La₄CoRu₃Si₄ (P4̄m2); r²SCAN; real dielectric function ε_1(633 nm): 7.7; ε_2 at 633 nm: 17